Q: What does rev-vdW-DF2 on r2SCAN+rVV10 geometries give for the reaction Si-C + HF → Si-F + H-C of one molecule with one Si-C bond in a-SiOC (9 at.% C, H-free, Si42C10O64 supercell) (single typical site, bond length 1.89 Å, target Si coordination: 3 O and 1 C, leaving C coordination: 4 Si, angles to the bond at C: 107°, 114°, 117°) (remark: not checked against measurements; the glass is a bond-switching model)?
A: The energy of the unreacted molecule adjacent to the bond vs. the isolated molecule and guest-free glass is -0.28 eV.

Q: What does HSE give for Ca_Sn in cassiterite (tin dioxide) (q = -2)?
A: The smallest eigenvalue of the on-site force-constant matrix of Ca is 9.1 eV/Å², the middle eigenvalue of the on-site force-constant matrix of Ca is 15.1 eV/Å² and the Ca self-force constant along the stiffest principal axis is 18.0 eV/Å².

Task: estimate the PBE0-D3(BJ) result for gaseous Ru(Me-amd)3 (Me-amd: N,N'-dimethylacetamidinato).
Answer: dipole moment 0.06 D, energy of the highest occupied molecular orbital -4.66 eV, calculated HOMO–LUMO gap 3.62 eV, zero-point correction 1033.8 kJ mol⁻¹, standard-state entropy at 298 K 736 J/(mol K) and strongest infrared absorption peak, harmonic wavenumber 1582 cm-1

Q: What does r2SCAN+rVV10 give for the reaction CH3* + H* → CH2* + H2(g) (elimination from an adsorbed fragment; the group's H leaves with the other site's H, and its C atom bonds to that site) at an atom of a step's edge and a top atom bonded to it (C-CH3 and Si-H) on otherwise hydrogen-terminated 4H-SiC(0001) surface with steps one bilayer high (2.62 nm² supercell) (remark: not checked against measurements)?
A: The E_rxn to fully separated products is 2.35 eV, the reaction energy to the adsorbed products, before desorption is 2.32 eV and the energy of desorption of the gaseous product is 0.03 eV.

Task: estimate the r²SCAN result for the P42/mnm phase of SnO2 in which tungsten substitutes for 2.08% of the tin atoms (5.7×10²⁰ dopants per cm³) (periodically doped with neutral impurities, r2SCAN cell parameters from before doping, excluding SOC) (remark: not checked against measurements).
Answer: root-mean-square matrix element for electron scattering by dopants, multiplied by the cell volume, at wavevector transfer 0.57 Å⁻¹ and 1.07 eV from the band edge 37 eV Å³

Q: What does B3LYP-D4/C-PCM give for the second intermediate in the aqueous cleavage of the Si-Si bond of SiH-Si across the dimer of a nine-atom cage cut from Si(100) and capped with H (a cluster model of silicon) by F⁻ (3 further explicit waters, etchant at 1 mol/L, associative path; at this point: with the bond broken and a new group on the center)?
A: The d(Si–Si) for the bond to the leaving group is 3.945 Å, the d(Si–F) of the new bond is 1.662 Å and the angle θ between the newly formed bond and the bond to the leaving group (LG) is 169 deg.

Q: What does HSE06 on r2SCAN+rVV10 geometries give for polar orthorhombic (Pca2_1) Hf0.5Zr0.5O2, Al on 6.25% of cation sites, compensating O vacancies on 1.56% of O sites, uncompensated O vacancies on 1.56% of O sites (mechanically free, single SQS configuration Hf15Zr15Al2O62, uniform polarization flip, spacer layers turn polar and polar layers turn into spacers) (remark: not checked against measurements)?
A: The ferroelectric switching energy barrier is 51.6 meV per formula unit.

Task: estimate the r2SCAN+rVV10//rev-vdW-DF2 result for TaI_ads → Ta_ads + I_ads on TaSi2(10-12), Si-terminated (remark: this method puts whole depositions too far uphill; the surface itself rearranges).
Answer: surface reaction energy ΔE, each adsorbate in its own cell 1.09 eV

Q: What does harmonic transition-state theory on r2SCAN+rVV10//rev-vdW-DF2 give for the surface reaction CH3C(CH2)N* + O* ⟶ CH3C(CH)N* + OH* on the Mo(110) slab (remark: the same calculation in rev-vdW-DF2 missed its lab check on barriers)?
A: The log10 of the forward rate constant in site⁻¹ s⁻¹ at 200 °C and unit coverages is 0.2, the log10 of the forward rate constant in site⁻¹ s⁻¹ at 300 °C and unit coverages is 2.4, the log10 of the forward rate constant in site⁻¹ s⁻¹ at 400 °C and unit coverages is 4.0 and the log10 of the reverse rate constant in s⁻¹ at 300 °C, per site at unit coverages is 8.2.

Q: What does RPBE on rescaled r2SCAN geometries give for interstitial Ar in TiN [Fm-3m] (most stable site, Ar taken from Ar gas) (remark: not checked against measurements; the small cell strains the interstitial, raising its energy)?
A: The energy of solution ΔE_sol (ZPE not included) is 14.23 eV and the E_sol incl. r2SCAN ZPE is 14.29 eV.

Q: What does r²SCAN give for an In atom (bonded to 6 O; 3.89 Å from the defect) at interstitial H (charge -1; as H on metal; nearest metals In at 1.7 Å, In at 1.9 Å, In at 2.7 Å, In at 2.8 Å and In at 3.4 Å) in non-crystalline In-Zn oxide of metal composition In:Zn = 1:1 (remark: not checked against measurements; a learned potential made the glass; usually not the lowest form at this charge; without the cell's charged background, about 0.2 eV higher per unit of positive charge; with the core hole its sign may differ)?
A: The initial-state chemical shift of the In 1s binding energy from its mean in the defect-free film is -0.23 eV and the ΔEB(In 1s, initial state) with respect to the same site in the defect-free cell is 0.01 eV.

Task: estimate the transition-state theory on r2SCAN+rVV10 result for the reaction H* + H* → H2(g) (recombinative desorption) at neighbouring atoms of two dimers in one row (Si-H and Si-H) on H-covered Si0.25Ge0.75(001)-2×1 (2.51 nm² supercell) (remark: this method missed its lab check on barriers; one random arrangement of the alloy).
Answer: log10(k/s⁻¹) at 300 °C -6.5, log10(k/s⁻¹) at 400 °C -3.4 and log10(k/s⁻¹) at 500 °C -1.2